orthorhombic SrMn₃(PO₄)₃ [Imma] by r2SCAN+U → Pugh ratio (K/G) 2.14, speed of longitudinal sound waves 6.78 km s⁻¹, shear sound velocity 3.64 km s⁻¹, average sound velocity 4.07 km s⁻¹, θD 521 K, κ_min 1.5 W/m-K
cubic LiBaH₃ (lithium barium hydride) [Pm3̄m] by r2SCAN meta-GGA → Pugh ratio (K/G) 0.95, speed of longitudinal sound waves 4.96 km s⁻¹, shear sound velocity 3.28 km s⁻¹, average sound velocity 3.59 km s⁻¹, θD 457 K, κ_min 1.2 W/m-K
monoclinic Ni₇Sn₃ [C2/m] by r2SCAN meta-GGA (remark: metallic, and in good metals electrons carry most of the heat) → Pugh ratio (K/G) 2.84, speed of longitudinal sound waves 5.10 km s⁻¹, shear sound velocity 2.50 km s⁻¹, average sound velocity 2.80 km s⁻¹, θD 353 K, κ_min 1.0 W/m-K
CaCo2GeC [Cmcm] by r2SCAN meta-GGA (remark: metallic, and in good metals electrons carry most of the heat) → Pugh ratio (K/G) 1.80, speed of longitudinal sound waves 6.36 km s⁻¹, shear sound velocity 3.59 km s⁻¹, average sound velocity 4.00 km s⁻¹, θD 499 K, κ_min 1.3 W/m-K
tetragonal Y₂AgSi₂ [P4/mbm] by r2SCAN meta-GGA (remark: metallic, and in good metals electrons carry most of the heat) → Pugh ratio (K/G) 1.60, speed of longitudinal sound waves 5.44 km s⁻¹, shear sound velocity 3.18 km s⁻¹, average sound velocity 3.52 km s⁻¹, θD 381 K, κ_min 0.87 W/m-K
tetragonal La₃Ni₂Si₂N₃ [I4/mmm] by r2SCAN meta-GGA (remark: metallic, and in good metals electrons carry most of the heat) → Pugh ratio (K/G) 2.00, speed of longitudinal sound waves 6.05 km s⁻¹, shear sound velocity 3.31 km s⁻¹, average sound velocity 3.70 km s⁻¹, θD 437 K, κ_min 1.1 W/m-K
LaIrPtIn5 [Imm2] by r2SCAN meta-GGA (remark: metallic, and in good metals electrons carry most of the heat) → Pugh ratio (K/G) 2.48, speed of longitudinal sound waves 3.73 km s⁻¹, shear sound velocity 1.91 km s⁻¹, average sound velocity 2.14 km s⁻¹, θD 225 K, κ_min 0.52 W/m-K
MgFeGa4O8 [Cm] by r2SCAN+U → Pugh ratio (K/G) 3.42, speed of longitudinal sound waves 6.88 km s⁻¹, shear sound velocity 3.15 km s⁻¹, average sound velocity 3.55 km s⁻¹, θD 484 K, κ_min 1.5 W/m-K
Ta2PdS6 [C2/m] by r2SCAN+rVV10 → Pugh ratio (K/G) 1.77, speed of longitudinal sound waves 3.70 km s⁻¹, shear sound velocity 2.10 km s⁻¹, average sound velocity 2.34 km s⁻¹, θD 258 K, κ_min 0.61 W/m-K
orthorhombic Y₄GeTe₃ [Cmmm] by r2SCAN+rVV10 (remark: metallic, and in good metals electrons carry most of the heat) → Pugh ratio (K/G) 1.67, speed of longitudinal sound waves 4.48 km s⁻¹, shear sound velocity 2.59 km s⁻¹, average sound velocity 2.87 km s⁻¹, θD 281 K, κ_min 0.58 W/m-K
monoclinic AlP₃O₉ (aluminum metaphosphate) [Cc] by r2SCAN meta-GGA → Pugh ratio (K/G) 1.17, speed of longitudinal sound waves 7.51 km s⁻¹, shear sound velocity 4.75 km s⁻¹, average sound velocity 5.22 km s⁻¹, θD 685 K, κ_min 1.8 W/m-K
NaGdSe2 [R-3m] by r2SCAN+rVV10 → Pugh ratio (K/G) 1.51, speed of longitudinal sound waves 3.84 km s⁻¹, shear sound velocity 2.28 km s⁻¹, average sound velocity 2.52 km s⁻¹, θD 255 K, κ_min 0.54 W/m-K
tetragonal Y₅IrCu₄ [P4/mmm] by r2SCAN meta-GGA (remark: metallic, and in good metals electrons carry most of the heat) → Pugh ratio (K/G) 2.42, speed of longitudinal sound waves 4.22 km s⁻¹, shear sound velocity 2.18 km s⁻¹, average sound velocity 2.44 km s⁻¹, θD 264 K, κ_min 0.63 W/m-K
orthorhombic LaIr₂P [Cmcm] by r2SCAN meta-GGA (remark: metallic, and in good metals electrons carry most of the heat) → Pugh ratio (K/G) 2.28, speed of longitudinal sound waves 4.78 km s⁻¹, shear sound velocity 2.51 km s⁻¹, average sound velocity 2.81 km s⁻¹, θD 317 K, κ_min 0.78 W/m-K
monoclinic La₂Te₄O₁₁ [C2/c] by r2SCAN meta-GGA → Pugh ratio (K/G) 1.57, speed of longitudinal sound waves 3.93 km s⁻¹, shear sound velocity 2.31 km s⁻¹, average sound velocity 2.56 km s⁻¹, θD 302 K, κ_min 0.75 W/m-K
monoclinic AuAsTe₂ [P2] by r2SCAN+rVV10 → Pugh ratio (K/G) 3.31, speed of longitudinal sound waves 2.30 km s⁻¹, shear sound velocity 1.07 km s⁻¹, average sound velocity 1.20 km s⁻¹, θD 115 K, κ_min 0.26 W/m-K
orthorhombic Li₃CrF₆ by r2SCAN+U → Pugh ratio (K/G) 1.84, speed of longitudinal sound waves 5.88 km s⁻¹, shear sound velocity 3.30 km s⁻¹, average sound velocity 3.68 km s⁻¹, θD 510 K, κ_min 1.5 W/m-K
LaPdAu11 [C2/m] by r2SCAN meta-GGA (remark: metallic, and in good metals electrons carry most of the heat) → Pugh ratio (K/G) 5.31, speed of longitudinal sound waves 3.18 km s⁻¹, shear sound velocity 1.23 km s⁻¹, average sound velocity 1.40 km s⁻¹, θD 156 K, κ_min 0.44 W/m-K
MgMnSiO4 [Pnma] by r2SCAN+U → Pugh ratio (K/G) 2.06, speed of longitudinal sound waves 7.61 km s⁻¹, shear sound velocity 4.13 km s⁻¹, average sound velocity 4.61 km s⁻¹, θD 616 K, κ_min 1.8 W/m-K
cubic CeMnNi₄ [F4̄3m] by r2SCAN meta-GGA (remark: metallic, and in good metals electrons carry most of the heat) → Pugh ratio (K/G) 2.31, speed of longitudinal sound waves 5.17 km s⁻¹, shear sound velocity 2.71 km s⁻¹, average sound velocity 3.03 km s⁻¹, θD 377 K, κ_min 1.0 W/m-K
tetragonal Sc₂TiInN [P4/mmm] by r2SCAN meta-GGA (remark: metallic, and in good metals electrons carry most of the heat) → Pugh ratio (K/G) 1.44, speed of longitudinal sound waves 6.66 km s⁻¹, shear sound velocity 4.00 km s⁻¹, average sound velocity 4.43 km s⁻¹, θD 516 K, κ_min 1.2 W/m-K
rhombohedral BaPtF₆ (barium hexafluoroplatinate) [R3̄] by r2SCAN meta-GGA → Pugh ratio (K/G) 1.70, speed of longitudinal sound waves 3.51 km s⁻¹, shear sound velocity 2.02 km s⁻¹, average sound velocity 2.24 km s⁻¹, θD 275 K, κ_min 0.72 W/m-K
tetragonal Mg₁₄ZnMnO₁₆ [P4/mmm] by r2SCAN+U → Pugh ratio (K/G) 1.35, speed of longitudinal sound waves 9.19 km s⁻¹, shear sound velocity 5.61 km s⁻¹, average sound velocity 6.20 km s⁻¹, θD 873 K, κ_min 2.5 W/m-K
monoclinic Sr₂PtZnN [P2₁/m] by r2SCAN meta-GGA (remark: metallic, and in good metals electrons carry most of the heat) → Pugh ratio (K/G) 2.54, speed of longitudinal sound waves 3.61 km s⁻¹, shear sound velocity 1.83 km s⁻¹, average sound velocity 2.05 km s⁻¹, θD 218 K, κ_min 0.51 W/m-K